C_O + H near the a-Al<sub>2</sub>O<sub>3</sub>/bixbyite-In<sub>2</sub>O<sub>3</sub>(001) interface, a-Al<sub>2</sub>O<sub>3</sub> side of interface 1, d = 0.4 Å by HSE06 (remark: one site in one model; one charge is only metastable; the passivant doesn't stay bonded at the defect; the defect moves or rebonds away from this site; includes a wider rearrangement of the stack; an unsure charge correction; this method missed its lab check) → +5/+4 transition level above the VBM of bixbyite In<sub>2</sub>O<sub>3</sub> 4.16 eV
organosilica glass (SiCOH) with Si:CH3 = 3:1 (model composition Si<sub>30</sub>C<sub>10</sub>O<sub>55</sub>H<sub>30</sub>), reaction Si-CH3 + HBr → Si-Br + CH4 of one molecule with one Si-CH3 bond, scission of a representative 1.83 Å bond, with 3 O and 1 C around the attacked silicon and 3 H and 1 Si around the leaving carbon, whose other bonds lie 110°, 111° and 111° from it by r2SCAN on r2SCAN+rVV10 geometries (remark: not checked against measurements; the glass is a bond-switching model) → initial-state energy (molecule next to the bond) referenced to the free gas and the bare glass 0.16 eV
trigonal Pt<sub>2</sub>Al<sub>3</sub> (P-3m1), isolated [2-1-10] nanowire with a diameter of 0.58 nm, made, periodic Al<sub>4</sub>Pt<sub>3</sub> cell of 7 atoms, current parallel to the wire, at 300 K by PBEsol + non-self-consistent spin-orbit coupling on rescaled r2SCAN geometries (remark: not checked against measurements; functionals differ widely on its moments) → conductance in the ballistic limit 3.46 G₀, G<sub>ballistic</sub>/A 1.02 ×10¹⁵ S/m², specific ballistic conductance (G/A) divided by its bulk value 2.12, bulk-normalized conductivity (CRTA, same τ as bulk) 1.12
interstitial H in amorphous In-Mg-O with an In/Mg atomic ratio of 5/1, charge: +1, species: hydroxyl, metal neighbors of O: Mg 1.99 Å, In 2.22 Å, Mg 2.24 Å, H to next O: 2.24 Å by r²SCAN (remark: a learned potential made the glass; this method's wavenumbers just missed their lab check) → harmonic O-H stretching frequency 3581 1/cm, r(O–H) 0.976 angstrom, Bader charge of H 0.59 e